Computed values

With r2SCAN + T-matrix and Boltzmann transport, we obtain for Zn incorporated on the Si sublattice in 4H-carborundum in P6₃mc (4H structure, hexagonal Si lattice site, charge-neutral, spin moment 2 μ_B per defect, 1×10²⁰ defects per cm³) (remark: this method missed its lab check; leaves out scattering by the defect's spin or reorientation; rough, as its electronic state depends on the k-points) an average phonon-defect scattering rate at 2 THz of 0.57 ns⁻¹, an average phonon-defect scattering rate at 3 THz of 4.3 ns⁻¹, an average phonon-defect scattering rate at 4 THz of 42 ns⁻¹, an average phonon-defect scattering rate at 6 THz of 150 ns⁻¹, an average phonon-defect scattering rate at 8 THz of 92 ns⁻¹ and an average phonon-defect scattering rate at 12 THz of 130 ns⁻¹.